amorphous SiO₂ with 4.1 OH/nm², band of the Si-O stretch of OH bonded to Si (mixed with the motion of the slab's own bonds; bend of OH bonded to Si; one mode per cell) at the reacting site after the step O-H* + SiHCl3 → O-SiHCl2* + HCl, 1.5 nm² cell / rev-vdW-DF2 (remark: one small patch, and a learned potential made the glass; the product may have lower forms) / mean length of the bonds involved in the stretch: 1.641 Å
dimerized Si(100)-(2×1) slab with one Si–OH and one Si–H bond per dimer (all Si–OH on the same side of the row), band of the Si-H stretch of SiH bonded to three Si (one mode per cell) at the reacting site before the step O-H* + HfCl4 → O-HfCl3* + HCl, 1.2 nm² cell / DFT-PBEsol / mean length of the bonds involved in the stretch: 1.507 Å
β-Si3N4(0001) with 6.0 NH2 and 6.0 NH per nm², band of the C-H stretch of CH3 bonded to N (the lower in wavenumber of 2 such; 2 modes per cell) at the reacting site after the step N-H* + SiMe3(NMe2) → N-SiMe2(NMe2)* + CH4, 1.5 nm² cell / DFT-PBEsol (remark: the product may have lower forms) / mean length of the bonds involved in the stretch: 1.114 Å